First-principles data

DFT-PBEsol run on InGaTe2 [R-3m] finished: resistivity times mean free path, ρλ (in the basal plane) = 11.78 10⁻¹⁶ Ω m², resistivity times mean free path, ρλ (along c) = 12.72 10⁻¹⁶ Ω m²
DFT-r2SCAN run on Os [P63/mmc] finished: resistivity times mean free path, ρλ (in the basal plane) = 6.480 10⁻¹⁶ Ω m², resistivity times mean free path, ρλ (along c) = 4.341 10⁻¹⁶ Ω m²
rev-vdW-DF2 run on 1T-nickel ditelluride [P-3m1, #164] finished: resistivity times mean free path, ρλ (in the basal plane) = 12.60 10⁻¹⁶ Ω m²
DFT-PBE run on AlB2-type TaB2 [P6/mmm] finished: resistivity times mean free path, ρλ (in the basal plane) = 5.909 10⁻¹⁶ Ω m², resistivity times mean free path, ρλ (along c) = 5.604 10⁻¹⁶ Ω m²
WC run on Li2Ag [P6/mmm] finished: resistivity times mean free path, ρλ (in the basal plane) = 10.82 10⁻¹⁶ Ω m², resistivity times mean free path, ρλ (along c) = 8.896 10⁻¹⁶ Ω m²
DFT-PBE run on niobium(IV) carbide [P6_3/mmc, #194], same cell size and shape as NbN finished: resistivity times mean free path, ρλ (in the basal plane) = 10.10 10⁻¹⁶ Ω m², resistivity times mean free path, ρλ (along c) = 5.244 10⁻¹⁶ Ω m²
DFT-PBE run on AlB2-type ScB2 [P6/mmm] finished: resistivity times mean free path, ρλ (in the basal plane) = 9.399 10⁻¹⁶ Ω m², resistivity times mean free path, ρλ (along c) = 11.44 10⁻¹⁶ Ω m²
DFT-PBE run on D022 VNi3 [I4/mmm, #139], at p = 8 GPa finished: resistivity times mean free path, ρλ (in the basal plane) = 11.63 10⁻¹⁶ Ω m², resistivity times mean free path, ρλ (along c) = 11.83 10⁻¹⁶ Ω m²
DFT-PBE run on WMoN2 [P3m1, #156] finished: resistivity times mean free path, ρλ (in the basal plane) = 10.89 10⁻¹⁶ Ω m², resistivity times mean free path, ρλ (along c) = 7.265 10⁻¹⁶ Ω m²
DFT-PBEsol run on Ti2RuCu [P4mm, #99] finished: resistivity times mean free path, ρλ (in the basal plane) = 10.55 10⁻¹⁶ Ω m², resistivity times mean free path, ρλ (along c) = 8.534 10⁻¹⁶ Ω m²
DFT-PBEsol run on MnCoNi [P3m1] (remark: doubtful) finished: resistivity times mean free path, ρλ (in the basal plane) = 3.493 10⁻¹⁶ Ω m², resistivity times mean free path, ρλ (along c) = 6.604 10⁻¹⁶ Ω m²
DFT-PBE run on TaWN [P3m1, #156] finished: resistivity times mean free path, ρλ (in the basal plane) = 7.150 10⁻¹⁶ Ω m², resistivity times mean free path, ρλ (along c) = 5.676 10⁻¹⁶ Ω m²
MS2 run on γ-MoC [P-6m2], at 12 GPa finished: resistivity times mean free path, ρλ (in the basal plane) = 16.00 10⁻¹⁶ Ω m², resistivity times mean free path, ρλ (along c) = 19.27 10⁻¹⁶ Ω m²
DFT-PBEsol run on ZrCu [P4/nmm, #129] finished: resistivity times mean free path, ρλ (in the basal plane) = 9.412 10⁻¹⁶ Ω m², resistivity times mean free path, ρλ (along c) = 13.22 10⁻¹⁶ Ω m²
DFT-PBEsol run on TiTaMo2 [P4/mmm, #123] finished: resistivity times mean free path, ρλ (in the basal plane) = 4.845 10⁻¹⁶ Ω m², resistivity times mean free path, ρλ (along c) = 4.974 10⁻¹⁶ Ω m²
DFT-PBE run on Hf2TaC3 [I4/mmm, #139] finished: resistivity times mean free path, ρλ (in the basal plane) = 13.60 10⁻¹⁶ Ω m², resistivity times mean free path, ρλ (along c) = 12.48 10⁻¹⁶ Ω m², Poisson's ratio (Hill average) = 0.195, longitudinal speed of sound in a polycrystal = 6.415 km/s, transverse speed of sound in a polycrystal = 3.950 km/s, elastic Debye temperature = 566.1 K
PBE+D3(BJ) run on niobium(IV) selenide [R-3m, #166] finished: resistivity times mean free path, ρλ (in the basal plane) = 10.66 10⁻¹⁶ Ω m², resistivity times mean free path, ρλ (along c) = 37.57 10⁻¹⁶ Ω m²
DFT-PBEsol run on CuAl3 [I4/mmm, #139], same cell size and shape as AgAl3 finished: resistivity times mean free path, ρλ (in the basal plane) = 6.313 10⁻¹⁶ Ω m², resistivity times mean free path, ρλ (along c) = 6.990 10⁻¹⁶ Ω m²
DFT-PBE run on D022 tantalum trialuminide [I4/mmm, #139] finished: resistivity times mean free path, ρλ (in the basal plane) = 56.85 10⁻¹⁶ Ω m², resistivity times mean free path, ρλ (along c) = 40.83 10⁻¹⁶ Ω m²
DFT-PBEsol run on RuIr [R-3m, #166], same cell size and shape as RuNi finished: resistivity times mean free path, ρλ (in the basal plane) = 3.466 10⁻¹⁶ Ω m², resistivity times mean free path, ρλ (along c) = 4.014 10⁻¹⁶ Ω m²
DFT (LDA) run on 1T-platinum ditelluride finished: resistivity times mean free path, ρλ (in the basal plane) = 13.98 10⁻¹⁶ Ω m², resistivity times mean free path, ρλ (along c) = 16.73 10⁻¹⁶ Ω m²
DFT-PBE run on D022 hafnium trialuminide finished: resistivity times mean free path, ρλ (in the basal plane) = 15.15 10⁻¹⁶ Ω m², resistivity times mean free path, ρλ (along c) = 15.86 10⁻¹⁶ Ω m²
DFT-PBE run on TaZrC2 [P4/mmm, #123] finished: resistivity times mean free path, ρλ (in the basal plane) = 10.29 10⁻¹⁶ Ω m², resistivity times mean free path, ρλ (along c) = 9.340 10⁻¹⁶ Ω m²
DFT-PBEsol run on TiNbCN [R3m, #160], same cell size and shape as ZrNbCN finished: resistivity times mean free path, ρλ (in the basal plane) = 7.688 10⁻¹⁶ Ω m², resistivity times mean free path, ρλ (along c) = 14.71 10⁻¹⁶ Ω m²
DFT-PBEsol run on NiRu [P4/mmm, #123] finished: resistivity times mean free path, ρλ (in the basal plane) = 4.307 10⁻¹⁶ Ω m², resistivity times mean free path, ρλ (along c) = 4.419 10⁻¹⁶ Ω m²
r2SCAN+rVV10 run on AgAl [P-6m2, #187] finished: resistivity times mean free path, ρλ (in the basal plane) = 13.62 10⁻¹⁶ Ω m², resistivity times mean free path, ρλ (along c) = 12.74 10⁻¹⁶ Ω m²
DFT-PBE run on HfGa2 [P6/mmm] finished: resistivity times mean free path, ρλ (in the basal plane) = 20.06 10⁻¹⁶ Ω m², resistivity times mean free path, ρλ (along c) = 6.854 10⁻¹⁶ Ω m²
DFT-PBE run on MnFe2Pt [P3m1], on the lattice of MnFe2Co (remark: doubtful) finished: resistivity times mean free path, ρλ (in the basal plane) = 4.625 10⁻¹⁶ Ω m², resistivity times mean free path, ρλ (along c) = 10.53 10⁻¹⁶ Ω m²
DFT-PBE run on titanium monoaluminide [P4/mmm, #123], same cell size and shape as MnAl finished: resistivity times mean free path, ρλ (in the basal plane) = 6.670 10⁻¹⁶ Ω m², resistivity times mean free path, ρλ (along c) = 10.09 10⁻¹⁶ Ω m²
DFT-PBE run on TiNbC2 [P4/mmm, #123] finished: resistivity times mean free path, ρλ (in the basal plane) = 9.784 10⁻¹⁶ Ω m², resistivity times mean free path, ρλ (along c) = 9.344 10⁻¹⁶ Ω m²
PBE+D3(BJ) run on zirconium(IV) telluride [P-3m1, #164] finished: resistivity times mean free path, ρλ (in the basal plane) = 22.32 10⁻¹⁶ Ω m², resistivity times mean free path, ρλ (along c) = 65.88 10⁻¹⁶ Ω m²
DFT-PBE run on TaNbB2 [R-3m] finished: resistivity times mean free path, ρλ (in the basal plane) = 19.76 10⁻¹⁶ Ω m², resistivity times mean free path, ρλ (along c) = 19.78 10⁻¹⁶ Ω m²